DFT results

With GGA-PBEsol, we obtain for MnPd14Ag (P4/mmm, No. 123) a density of states within about 0.4 eV of the Fermi level of 1.395 states/eV per atom, a spin polarisation near the Fermi level of 5.82 % and a largest spin moment on one atom of 3.956 μB.
With GGA-PBEsol, we obtain for the point defect Cd_Al in Ba2CaPt7Al2 (C2/m, No. 12) (1 in 6) a density of states within about 0.4 eV of the Fermi level of 0.412 states/eV per atom.
With LDA (VWN), we obtain for filled skutterudite SrPt4Ge12 a density of states within about 0.4 eV of the Fermi level of 0.481 states/eV per atom.
Calculations on Ag14GaSn (Amm2, No. 38) with SG4 yield a density of states within about 0.4 eV of the Fermi level of 0.287 states/eV per atom.
With TM, we obtain for Mg3RuPd2Sn3 (P-62m, No. 189) a density of states within about 0.4 eV of the Fermi level of 0.434 states/eV per atom.
Calculations on Zr6BI12 (R-3, No. 148) with r²SCAN+SOC yield a density of states within about 0.4 eV of the Fermi level of 0.169 states/eV per atom.
With HSEsol, we obtain for Ta2Ti2Cu3 (P3m1, No. 156) a density of states within about 0.4 eV of the Fermi level of 0.806 states/eV per atom and an energy of mixing from Ta4Cu3 and Ti4Cu3 in the P6/mmm structure of 0.772 meV/atom.
Calculations on the point defect Cr_Fe in FeCo2Ga (Fm-3m, No. 225) (1 in 8) with r²SCAN yield a density of states within about 0.4 eV of the Fermi level of 0.511 states/eV per atom, a spin polarisation near the Fermi level of -10.81 %, a net spin moment of the cell of 39.44 μB and a largest spin moment on one atom of 2.967 μB.